DFT results

bare Si(100), with buckled dimers (p(2×2)), C atom (bonded to H, N and C; one of 2 alike) of intact adsorbed pyridine, coverage 0.85 per nm² by r2SCAN+rVV10 -> C-H bond distance 1.08 Å, C-N bond distance 1.35 Å, r(C-C) 1.38 Å, vertical position with respect to the top non-H surface atom prior to adsorption 2.2 Å
surface reaction Si3H8(ad) → SiH3SiH2SiH2(ad) + H(ad) on the Si termination of C54-TiSi2(111) in the presence of 10.3 preadsorbed Cl atoms per nm², cell cross-section 1.36 nm^2 by harmonic transition-state theory on RPBE//rev-vdW-DF2 (remark: the surface itself rearranges; the layer rearranges into a lower form than its reference; an adsorbed state may be short-lived; the layer has a lower arrangement that the search missed; counts from the reactant's rearranged layer; the top may be too high, as its layer is in a higher form than the reactant's; may include a further rebuilding of the surface) -> lg(k_rev/s⁻¹) at 300 °C, site-normalised, unit coverages -1.4
CHCN(ads) → CH(ads) + CN(ads) on mixed-terminated (N/Ti) TiN(100) by rev-vdW-DF2 (remark: this method missed its lab check) -> activation energy from the adsorbed reactant 2.09 eV
pristine Al(111), Zn atom (in C2H5Zn; bonded to C, and to 3 Al of the surface) of reacted ZnEt2 (split into C2H5Zn (on Al) and C2H5 (on Al)), adsorption density 0.91 nm⁻² by r2SCAN+rVV10 (remark: other products may be lower) -> Zn-C bond distance 1.96 Å, d_min(Zn_ads–Al_surf) 2.60 Å, longest Zn–Al(surf) bond length 2.65 Å, vertical position with respect to the top non-H surface atom prior to adsorption 2.1 Å
am-InGaZnO4, O atom (bonded to 3 In; 3.42 Å from the defect) at an O vacancy (charge +2; the missing O was bonded to 2 In and 1 Ga; nearest metals Ga at 2.1 Å, In at 2.5 Å, In at 2.5 Å, Ga at 2.6 Å and Ga at 3.3 Å) by r²SCAN (remark: such values missed their lab check; a learned potential made the glass) -> ¹⁷O quadrupolar coupling constant C_Q 5.01 MHz, asymmetry parameter η of the electric field gradient tensor 0.67
OH-terminated amorphous Al2O3 (7.2 OH nm⁻²), reaction O-H* + GaCl3 → O-GaCl2* + HCl at a full inhibitor layer of (dimethylamino)trimethylsilane (bound by SiMe3(NMe2) + H* → SiC3H9* + C2H7N; 2.7 per nm²), less one molecule per cell,, simulation cell cross-section 1.11 nm² by r2SCAN+rVV10 (remark: not checked against measurements; from a constrained structure, not a true saddle; one patch of a glass that a learned potential made; the slab has a lower form; the true top may be higher) -> ΔE‡ relative to the separated reactants -1.00 eV, E_TS − E_IS, with the adsorbed state as initial state (IS) 1.19 eV, shift of the transition-state energy by the inhibitor, inhibited less uninhibited surface, each at its best site -0.03 eV
reactant complex of the gas-phase ligand exchange WOCl4 + SiH3N(CH3)2 → WO(N(CH3)2)Cl3 + SiH3Cl, in the singlet electronic state by PBE0-D3(BJ)//ωB97X-D3(BJ) (remark: not checked against measurements) -> enthalpy relative to the separated reactants at 298 K -57.2 kJ mol⁻¹
wurtzite zinc oxide (space group P6_3mc, hexagonal), Sn on the Zn site adjacent to Sn on the Zn site, charge +2, atom: O with 2 Zn at 1.99 to 2.01 Å and 2 Sn at 2.15 Å, 2.1 Å from the defect by PBEsol ΔSCF on r2SCAN geometries (remark: such values missed their lab check) -> change in oxygen 1s binding energy from its perfect-crystal value 0.83 eV
Ti(0001) slab with a single Sb-for-Ti substitution at 2.2 Å depth by r2SCAN+rVV10 on rescaled rev-vdW-DF2 geometries (remark: the same calculation in rev-vdW-DF2 missed its lab check on pure metals; magnetic, but relaxed without spin; reference state: magnetic, but relaxed without spin) -> segregation energy relative to the equivalent site 4.5 Å below the surface (negative if this site is favored) 0.40 eV
otherwise clean 2×1-reconstructed Ge(001) with the first atom's dimer partner replaced by one C atom, reaction H* + H* → H2(g) (recombinative desorption) at neighbouring atoms of two dimers in one row (Ge-H and Ge-H), periodic surface cell, 2.56 nm² by RPBE//r2SCAN+rVV10 (remark: not checked against measurements) -> reaction energy including product desorption 0.33 eV
bare W(110) surface, reaction Hf(NMe2)4 → C8H23HfN4* + H* (by C-H scission; Hf(NMe2)4 = tetrakis(dimethylamido)hafnium) at a full inhibitor layer of 1-hexyne (bound by BuCCH → C6H9* + ½ H2; 5.4 per nm²), surface cell area 1.48 nm², p = 10 Pa by transition-state theory on rev-vdW-DF2//r2SCAN+rVV10 (remark: not checked against measurements; from a constrained structure, not a true saddle; with estimated vibrations) -> Arrhenius activation energy of the reaction from the adsorbed state at 250 °C 4.91 eV, log10 of the forward rate constant from the adsorbed state (s⁻¹) at 250 °C -38.8, log10 of the reactive sticking probability at 250 °C -53.6
aqueous cleavage of the In-O bond of In(OH)2(H2O)-OZn(OH)(H2O)2 (a cluster model of an oxide of In, Ga, Zn or Sn, such as IGZO or ITO) by H2O2 (keeping its O-O bond), plus 3 explicit H2O, etchant conc. 1 M, route beginning with attachment of the incoming group to the metal by ωB97M-V/C-PCM//B3LYP-D4 (remark: this method missed its lab check; includes the metal's uptake of water; the metal may hold too few waters; forms with a further bridge, which can be much lower, were left out) -> free energy of intermediate 3 with respect to the isolated reactants at 25 °C (bond not yet cleaved, metal bearing a new group other than water) 18.2 kJ mol⁻¹, Gibbs free energy change at 25 °C on going from the separated reactants to transition state 4 (breaking of the In-O bond) 37.2 kJ mol⁻¹, G_rel of the product complex (25 °C, reference: infinitely separated reactants) 16.2 kJ mol⁻¹
α-gallium nitride, B on the N site, orientationally averaged, 1×10²⁰ cm⁻³ defects in the +4 charge state, B displaced on relaxation into an interstitial–vacancy-like pair, without phonon–carrier scattering by r2SCAN + T-matrix and Boltzmann transport (remark: this method missed its lab check on dopants that give free carriers; the defect's scattering is probably a little low; rough, as a distortion around the defect is nearly unstable) -> lattice thermal conductivity (LTC) at T = 200 K 70.6 W/m-K, lattice thermal conductivity (LTC) at T = 400 K 43.0 W/m-K, lattice thermal conductivity (LTC) at T = 600 K 33.5 W/m-K
methyl-functionalized amorphous SiO2 (model of SiOCH) with 2.8 Si-CH3/nm² and 1.4 OH/nm², tris(tert-butoxy)(hydroxy)silane adsorbed, simulation cell cross-section 1.45 nm² by ωB97M-V//r2SCAN+rVV10 (remark: not checked against measurements; one patch of a glass that a learned potential made; the slab may have a lower form) -> E_ads of the molecule (negative = bound) -1.14 eV
a free-standing (100) film of 6 cation layers cut from non-polar orthorhombic (Pbcn) Hf0.5Zr0.5O2, indexed on a 4.9 × 5.7 × 5.2 Å cell, Hf and Zr in alternate planes, with 2 H2O taken up on each face per 30 Å² cell by r2SCAN+rVV10 (remark: not checked against measurements) -> average bond length d_avg in cation layer 1 from the surface (mean of both sides of the slab) 2.082 Å, average bond length d_avg in cation layer 2 from the surface (mean of both sides of the slab) 2.087 Å, average bond length d_avg in cation layer 3 from the surface (mean of both sides of the slab) 2.088 Å
a free-standing (001) film of 8 cation layers cut from polar orthorhombic (Pca21) ZrO2, polar axis c, with 1 × (F⁻ added on the positive face and O replaced by F on the negative face) per 27 Å² cell by r2SCAN+rVV10 (remark: not checked against measurements) -> average bond length of 2-fold coordinated F at the positive polar surface 2.25 Å, average Bader charge of 2-fold coordinated F on the positive polar surface -0.79 e, average bond length of 2-fold coordinated O at the positive polar surface 2.02 Å, average Bader charge of 2-fold coordinated O on the positive polar surface -1.29 e, average bond length of 3-fold coordinated O at the positive polar surface 2.17 Å, average Bader charge of 3-fold coordinated O on the positive polar surface -1.26 e
Σ9 (110) twist grain boundary in fcc Cu by GGA-PBEsol (remark: the same calculation in r2SCAN missed its lab check) -> interfacial energy of the grain boundary 1.102 J/m^2
gaseous HCHO, name: formaldehyde by ωB97X-D3(BJ) -> harmonic frequency 1 of 6 (lowest to highest) 1215 cm⁻¹, harmonic frequency 2 of 6 (lowest to highest) 1273 cm⁻¹, harmonic frequency 3 of 6 (lowest to highest) 1539 cm⁻¹, harmonic frequency 4 of 6 (lowest to highest) 1850 cm⁻¹, harmonic frequency 5 of 6 (lowest to highest) 2930 cm⁻¹, harmonic frequency 6 of 6 (lowest to highest) 2994 cm⁻¹
Ag_2 cluster on an h-BN monolayer, no reaction with the surface by HSE06+D3(BJ)//r2SCAN+rVV10 (remark: the same calculation in r2SCAN+rVV10 missed its lab check) -> energy of the heaped or upright form less the flat-lying form -0.07 eV
the gas-phase ligand exchange TiBr4 + Al(C2H5)3 → Ti(C2H5)Br3 + Al(C2H5)2Br by ωB97X-D3(BJ) -> singlet TS entropy with respect to the isolated reactants (step 2 of 2, 298 K, 1 bar) -186.6 J/(mol K), zero-point vibrational energy (ZPVE) of the transition state relative to the separated reactants for singlet step 2 of 2 5.2 kJ mol⁻¹
amorphous In-Ga oxide (In:Ga = 1:1), In atom (bonded to 6 O; 3.51 Å from the defect) at interstitial H (charge -1; as a hydroxyl; nearest metals Ga at 2.5 Å, In at 2.6 Å, In at 2.8 Å, In at 2.9 Å and In at 3.0 Å) by HSE06 on r2SCAN geometries (remark: such values missed their lab check, which had only other elements; a learned potential made the glass; metals trap two of the electrons, and in HSE06 such forms are almost never as stable as charge +1; includes a lasting rearrangement of the glass) -> ¹¹⁵In quadrupolar coupling constant C_Q 169 MHz
(Zn, Si)-codoped Al0.75Sc0.25N in the rocksalt structure (2.08% and 2.08% of cation sites, respectively), zero external stress, random alloy modelled by one Al34Sc12SiZnN48 SQS by r2SCAN+rVV10 -> effective coordination number of Al 5.9, mean bond distance of Al to its bonded neighbours 2.055 Å, effective coordination number of Sc 5.9, mean bond distance of Sc to its bonded neighbours 2.152 Å, effective coordination number of Zn 5.7, mean bond distance of Zn to its bonded neighbours 2.146 Å
gas-phase reaction [B(vinyl)3]2 → 2 B(vinyl)3 by ωB97M(2)//PBE0-D3(BJ) (remark: not checked against measurements; the dimer is a loose pair) -> enthalpy change of dissociation at 298 K 15.3 kJ mol⁻¹
amorphous oxide of In and Ga in the atomic ratio 1:5, O atom (bonded to 3 Ga; 2.59 Å from the defect) at an O vacancy holding one H (charge +1; as H on metal; the missing O was bonded to 3 Ga; nearest metals Ga at 1.9 Å, Ga at 2.1 Å, Ga at 2.3 Å, In at 3.0 Å and Ga at 3.4 Å) by r²SCAN (remark: not checked against measurements; a learned potential made the glass; without the cell's charged background, about 0.2 eV higher per unit of positive charge; with the core hole its sign may differ) -> initial-state O 1s core-level binding energy shift relative to the O average in the defect-free film 0.14 eV, initial-state O 1s core-level binding energy shift relative to the same atom in the defect-free structure 0.30 eV